Simulation summary

crystal  space group  case  theory  remark  maximum change in position of a host atom [angstrom]
HfPd9Bi2  P4/mmm  neutral Hf interstitial, 24-atom cell  r²SCAN  -  1.062
Sn3Si3N8  C2  neutral N vacancy (site 1 of 4), 28-atom cell  HSE  -  0.346
Mg3CuAl3Ge2  P31m  neutral Mg interstitial, 27-atom cell  r²SCAN  -  2.643
trigonal Cd₈Se₅Te₃  P3m1  neutral Seᵢ, 48-atom cell  HSE  -  1.001
orthorhombic IrIn₅ intermetallic  Pmma  neutral V_In (site 1 of 4), 24-atom cell  r²SCAN  -  0.280
ScNiF5  C2/c  neutral F interstitial, 28-atom cell  r²SCAN  not the ground state  1.197
trigonal Ti₂C (titanium carbide)  P3̄m1  neutral Cᵢ, 27-atom cell  r²SCAN  -  0.118
rhombohedral CGe₇  R3m  neutral V_Ge (site 1 of 3), under -1.6% of biaxial strain in the (111) plane, 32-atom cell  GGA-PBEsol  -  0.526
tetragonal Ca₂Ir₃PdGe₄ (calcium iridium palladium germanide)  P4̄m2  neutral Oᵢ, 30-atom cell  r²SCAN  -  0.295
rhombohedral CdZn₃Te₄ (cadmium zinc telluride)  R3m  neutral Cuᵢ, 32-atom cell  r²SCAN  -  0.244
orthorhombic Au₂Cu₃Zn₃ intermetallic  Pmmm  neutral Cᵢ, 32-atom cell  r²SCAN  -  0.121
monoclinic AsGa₇P₄Sb₂  Cm  neutral Liᵢ, 28-atom cell  r²SCAN  -  0.112